NaLuSe2 in R-3m was studied in r2SCAN+SOC, where its V/N equals 24.5 A^3/atom.
V_{Cu}^{0} (site 1 of 4) in Cu7Au5 in C2/m (in the copper-rich limit, using a cell of 36 atoms) was studied in PET-OMat-S (machine-learned potential), where its defect formation energy equals 0.63 eV.
Within r2SCAN, Si_{Co}^{0} (12-fold site) in ZrCo6Si4 in P-6m2 (33-atom simulation cell) is found to have an average outward breathing displacement of the defect's nearest neighbours of 0.015 Å and a greatest distance moved by any host atom of 0.129 Å.
The (0 1 0) face of Al2GaInP2Sb2 in Cm (film thickness 8.3 Å) was studied in PBEsol, where its valence band maximum below the vacuum level equals 4.74 eV.
The (10-10) surface of NbNi2Al in P63/mmc (10.4 Å film) was studied in r2SCAN, where its work function Φ equals 4.07 eV.
A (010) film of Mg2NiGa3 (about 8 Å thick (on the ordered crystal's own axes), with In for the outermost Mg) was studied in vdW-DF2, where its electronic density of states near the Fermi level (within about 0.2 eV) equals 0.383 states/eV per atom.
Within r2SCAN, AuSn4Sb3 in Pmn21 is found to have a lattice parameter a of 9.225 Å, a b-axis lattice constant of 7.993 Å, a c lattice constant of 7.598 Å, a crystal density of 6.148 g/cm^3, a ⟨dNN⟩ of 2.732 Å and a shortest nearest-neighbor distance of 2.634 Å.
A two-dimensional crystal of CuC4N2H4Cl2 in C2/m (1-layer slab) was studied in PBEsol+SOC, where its electron affinity χ equals 4.93 eV.
Within PBEsol, Ba_{Pb}^{0} in Sn2PbBaO6 in Pmm2 (40-atom cell, μi = μi(pure element)) is found to have a defect formation energy of -4.29 eV.
Within PBEsol, GdAgSi in P-62m is found to have a lattice parameter a of 6.981 Å, a c lattice constant of 4.192 Å, a crystal density of 8.256 g/cm^3, a ⟨dNN⟩ of 2.763 Å and a mean bond length at the Si site for 9-fold coordination of 2.840 Å.
Within MACE-MPA-0 (machine-learned potential), Mo2GeSi3 in P4mm is found to have an E_form of -0.41 eV atom⁻¹.
Within r2SCAN+SOC, Zr3HfN2 in Cmmm is found to have an electronic density of states near the Fermi level (within about 0.4 eV) of 0.438 states/eV per atom.
Within r2SCAN, GaMo2W in P42/mmc is found to have a C33 of 500.9 GPa, a C44 of 111.3 GPa, a νH of 0.276, a polycrystalline longitudinal sound velocity of 5.959 km/s, a polycrystalline transverse sound velocity of 3.315 km/s and an elastic-constant Debye temperature TD of 444.3 K.
Within LDA, S_{W}^{0} in a sheet of MoWS4 (24-atom simulation cell) is found to have a calculated energy separation between the highest filled and lowest empty states of 0.349 eV.
CdTlSbCl6 in P312 was studied in PBEsol (remark: without LO-TO splitting), where its ω_max(Γ) equals 247 cm⁻¹.
Within r2SCAN, CaAuIn in Pnma is found to have an electronic density of states near the Fermi level (within about 0.4 eV) of 0.424 states/eV per atom.